| Formula | System | Functional | Remark | Intensity-weighted average harmonic wavenumber [1/cm] |
|---|---|---|---|---|
| amorphous SiO2 with 4.1 OH per nm² | band of the bend of OH bonded to Si (the lower in wavenumber of 2 such; 2 modes per cell) at the reacting site before the step O-H* + O-HfCl3* → (O)2HfCl2* + HCl (earlier: HfCl4 binds at O-H and loses Cl as HCl), 1.5 nm² cell | PBEsol | such values missed their lab check in r2SCAN+rVV10; one small patch, and a learned potential made the glass | 871 |